Calculated properties

mBEEF run on hexagonal PtSn, +1.6% biaxial strain parallel to (11-20) finished: DOS within ~0.2 eV of EF = 0.348 states/eV per atom, Fermi velocity averaged over the Fermi surface = 10.12 10⁵ m/s, strain-induced change in total energy = 4.705 meV atom⁻¹, mean biaxial stress (tension positive) = 2.954 GPa
GFN1-xTB (tight binding) run on ordered W0.5Mo0.5Se2 [R3m, #160] (remark: doubtful: it relaxed to a cell whose proportions differ from the given one's by over 8%) finished: average volume per atom = 19.2 Å^3/atom
PET-OMat-S (machine-learned potential) run on Ti2Mo2Ru [I4/mmm, #139] finished: enthalpy of formation = -0.41 eV atom⁻¹
r²SCAN run on ordered V5In0.5Ga0.5 [C2/m, #12], +2% (100) biaxial strain, out-of-plane dimension fixed finished: nearest-neighbor distance averaged over all atoms = 2.544 Å, minimum first-shell distance around Ga = 2.701 Å, longest Ga–X distance (X = first-shell neighbor) = 3.159 Å